DFT results

r²SCAN predicts that rhombohedral AgPtO3 (No. 148) has a V/N of 12.6 A^3/atom.